IrRhGe2 (Pmc21), 1 + 1 superlattice by DFT-PBEsol -> volume 15.1 Å³ per atom
Ti3Ag3Pt2 (R-3m), 1 + 1 superlattice by DFT-PBEsol -> volume 15.8 Å³ per atom
Mg<sub>2</sub>CoCd<sub>3</sub> (R-3m, no. 166) by DFT-r2SCAN (remark: doubtful) -> volume 19.8 Å³ per atom
Nb2Cd3Ir3 (R-3m), 1 + 1 superlattice by PET-OMat-S (machine-learned potential) -> volume 17.2 Å³ per atom